Simulation summary

With r2SCAN, we obtain for Hg3V2O6 (P-1) a total magnetic moment per atom of 0.00 μ_B/atom.

With r2SCAN+U, we obtain for orthorhombic V8O15F (Pmm2) a total magnetic moment per atom of 0.38 μ_B/atom.